Simulation summary

formula & space group & functional & result \\
\hline
Zn₂Ir₄Sr₃ & C2/m, monoclinic & r²SCAN & resistivity times mean free path along worst axis 64.2 ×10⁻¹⁶ Ω m² \\
AgMgCa₄ & P4/mmm, tetragonal & r²SCAN & nearest neighbours (Ca–Ag) 3.21 Å; nearest neighbours (Ca–Mg) 3.43 Å \\
Fr₅Sb₂Br₁₂ & C2/m, monoclinic & r2SCAN+rVV10 & mean Bader basin volume (Fr) 42.9 Å³; mean Bader basin volume (Sb) 19.0 Å³; mean Bader basin volume (Br) 39.6 Å³ \\
MgZrIrGa & F-43m & r²SCAN & volume 17.0 Å³/atom \\